[transition-state theory on HSE06-D3(BJ)//r2SCAN+rVV10] a-SiO2 surface with an areal OH density of 4.1 × 10¹⁴ cm⁻², reaction O-H* + O-PO(OMe)2* → (O)2PO(OMe)* + MeOH (later ligand exchange; following O-H* + PO(OMe)3 → O-PO(OMe)2* + MeOH; the grafted P is bonded to one O of the surface), in-plane supercell area of 1.45 nm² (remark: r2SCAN+rVV10 missed its lab check on barriers; one patch of a glass that a learned potential made): common logarithm of the barrier-crossing rate coefficient in s⁻¹ at 100 °C = -19.3, common logarithm of the barrier-crossing rate coefficient in s⁻¹ at 200 °C = -12.9, common logarithm of the barrier-crossing rate coefficient in s⁻¹ at 300 °C = -8.7, common logarithm of the barrier-crossing rate coefficient in s⁻¹ at 400 °C = -5.7